Calculated properties

| crystal | symmetry | system | theory | fractional {11−4} facet area of the equilibrium crystal shape (ECS) [%] |
|---|---|---|---|---|
| monoclinic C5 Ga1 Sb1 Ti6 | P21/m | face: (1 1 -4) | r²SCAN | 38 |